First-principles data

## Sn2Ge2SeS5 (P21, No. 4)
PET-MAD-S 1.6 (machine-learned potential) results
remark: doubtful: it includes the strain energy of another functional's geometry
alloy formation enthalpy from the P21/c parent compounds SnGeSe3 and SnGeS3: 3.375 meV atom⁻¹

## Sn4Ge4Se7S5 (P1, No. 1)
PET-MAD-S 1.6 (machine-learned potential) results
remark: doubtful: it includes the strain energy of another functional's geometry
alloy formation enthalpy from the P21/c parent compounds SnGeSe3 and SnGeS3: 5.053 meV atom⁻¹